First-principles data

With rev-vdW-DF2, we obtain for TiTa2SnSe8 in P2/m a mean density of states in a window of roughly ±0.4 eV centred on EF of 0.407 states/eV per atom.
Calculations on orthorhombic NbVReMoB4 in Amm2 (biaxially strained by +0.5% in the (100) plane) with r2SCAN meta-GGA yield a mean density of states in a window of roughly ±0.4 eV centred on EF of 0.417 states/eV per atom, an energy relative to the unstrained structure of 0.968 meV/atom and a mean biaxial stress (tension positive) of 3.031 GPa.
With r2SCAN+rVV10, we obtain for hexagonal Laves phase Mn2Co3Ge in P63/mmc a mean density of states in a window of roughly ±0.4 eV centred on EF of 0.576 states/eV per atom, a spin polarisation of the electronic states near the Fermi level of -45.33 % and a largest local magnetic moment (spin contribution) of 3.898 μ_B.
Calculations on hexagonal MnMoF6 in P63/mmc with r2SCAN meta-GGA yield a mean density of states in a window of roughly ±0.4 eV centred on EF of 0.314 states/eV per atom, a spin polarisation of the electronic states near the Fermi level of 91.29 % and a largest local magnetic moment (spin contribution) of 4.786 μ_B.